Simulation summary

According to G0W0 from r2SCAN, TiBa<sub>3</sub>O<sub>5</sub> (I4/mcm) has a bandgap calculated with G0W0 of 4.74 eV.
According to G0W0 from r2SCAN, Zn<sub>2</sub>MgTe<sub>3</sub> (Cc) has a bandgap calculated with G0W0 of 2.92 eV.
At the G0W0 from r2SCAN level, Bi<sub>2</sub>Ba<sub>2</sub>O<sub>5</sub> (P2<sub>1</sub>/c) (atoms: as cut, against: GaAs) shows a bandgap calculated with G0W0 of 3.21 eV.
According to G0W0 from r2SCAN, Ti<sub>3</sub>Na<sub>2</sub>O<sub>7</sub> (P2<sub>1</sub>/m) has a bandgap calculated with G0W0 of 5.31 eV. In experiments on it, the optical gap is 3.7 eV (pristine, undoped, UV-vis diffuse reflectance).
According to G0W0 from r2SCAN, Mo<sub>2</sub>ZrO<sub>8</sub> (P-3m1) has a bandgap calculated with G0W0 of 5.30 eV.
At the G0W0 from r2SCAN level, BiScS3 (Pnma) (against: InP) shows a bandgap calculated with G0W0 of 2.37 eV.
At the G0W0 from r2SCAN level, RbAlF4 (P4/mbm) shows a bandgap calculated with G0W0 of 12.42 eV.
According to G0W0 from r2SCAN, SrSiTeO<sub>6</sub> (P312) has a bandgap calculated with G0W0 of 6.72 eV.